First-principles data

compound & space group & system & theory & modulus of rigidity [GPa] & Young modulus [GPa] \\
\hline
VMo4AlC4 & R3m & no spin & DFT (r2SCAN) & 162 & 406 \\
monoclinic HoAu$_3$ & C2/m & - & DFT (r2SCAN) & 30 & 82 \\
LaAgAu & P-62m & - & DFT (r2SCAN) & 23 & 64 \\
TlSe-type TlInS$_2$ & - & - & DFT (r2SCAN) & 13 & 34 \\
monoclinic CePtAu & C2/m & - & r2SCAN+rVV10 & 28 & 78 \\
YPd2In & Fm-3m & - & DFT (r2SCAN) & 34 & 93 \\
cubic MnCuZn$_2$ & Fm$\bar{3}$m & - & DFT (r2SCAN) & 37 & 100 \\
strontium-intercalated graphite (SrC$_6$) & - & - & DFT (r2SCAN) & 96 & 235 \\
tetragonal Hg$_2$SnSe$_4$ & P$\bar{4}$2m & - & r2SCAN+rVV10 & 13.5 & 35.9 \\
tetragonal KMo$_4$O$_3$N$_3$ & P$\bar{4}$m2 & - & DFT (PBE) & 126 & 316 \\
orthorhombic CuAuS & Cmcm & - & r2SCAN+rVV10 & 21 & 58 \\
Ra2VSi2O7Br & P4bm & - & r2SCAN+U & 54 & 137 \\
Co2BeGe2 & P-4c2 & - & DFT (r2SCAN) & 72 & 188 \\
HP-KB3O5 & C2/c & - & r2SCAN+rVV10 & 56 & 133 \\
cubic LuPd$_2$Ga & Fm$\bar{3}$m & - & DFT (PBE) & 16 & 46 \\
RbNa3Pt2C4 & P-3m1 & - & r2SCAN+rVV10 & 22 & 58 \\